Simulation summary

Formula & Space group & Case & Functional & Remark & Magnetic moment [Bohr magnetons per atom] \\
\hline
Au2 Cr1 Pd9 & I4/mmm & ordered, space group I4/mmm, 56% unlike pairs & r²SCAN & doubtful & 0.30 \\
Bi1 Gd4 N4 Sb1 & P4/mmm & at the lattice parameters of Gd₄BiSbO₄ & GGA-PBEsol & - & 2.47 \\
Ta4Fe3 & P6/mmm & - & r²SCAN & - & 0.70 \\
Y2Mo2O7 & Fd-3m & +2% biaxial strain in the (001) plane & HSE & - & 0.36 \\
RbCrVCl6 & P-31m & - & v2-sregTM & - & 0.67 \\
CaCoF5 & C2/m & -3% biaxial strain in the (001) plane, other dimensions held & r²SCAN & - & 0.00 \\
Al6 Co1 Cr4 Fe1 & Amm2 & at the lattice parameters of FeRu₄CoAl₆ & GGA-PBEsol & - & 0.93 \\
Cu2 Fe1 Ni1 & P4mm & - & LDA & - & 0.68 \\
O4 V2 Zn1 & R3m & FM & vdW-DF2 & - & 0.57 \\
Au5 Mn1 Sb1 & P4/mmm & - & LDA & - & 0.62 \\
La1 Ni1 O2 & P4/mmm & - & r2SCAN+SOC & doubtful & 0.23 \\
CoPt5 & Amm2 & - & r²SCAN & - & 0.61 \\
Al1 Fe3 V2 & P4/mmm & - & GGA-PBEsol & - & 0.13 \\
Mn2O3 & R-3 & -3% biaxial strain in the (0001) plane, other dimensions held & r²SCAN & - & 1.60 \\
CmS2 & Fm-3m & - & GGA-PBEsol & - & 2.00 \\
Te1 V1 & Cmcm & under biaxial strain of +2% in the (001) plane & HSE & - & 0.00 \\